Calculated properties

We ran PBEsol on intermetallic Co$_2$Ag$_2$Cu [I4mm] and found that its lattice parameter a is 2.721 Å, its unit cell dimension c is 17.79 Å, its ρ is 10.01 g/cm^3 and its average nearest-neighbour interatomic distance is 2.514 Å.